Within RPBE//r2SCAN+rVV10, the reaction O-H* + O-Mg(OH)* → (O)2Mg* + H2O (condensation; following O-H* + MgCp2 → O-Mg(C5H5)* + CpH and then O-Mg(C5H5)* + H2O → O-Mg(OH)* + CpH; the grafted Mg is bonded to one O and two OH of the surface) on a-SiO2 surface with an areal OH density of 4.1 × 10¹⁴ cm⁻² (slab area 1.45 nm² per cell) (remark: not checked against measurements; one patch of a glass that a learned potential made; the starting surface has a lower form) is found to have an activation barrier of 0.13 eV, a reverse barrier (from the adsorbed products) of 0.22 eV and an overall barrier (largest rise from any state to a later one, desorption included) of 0.68 eV.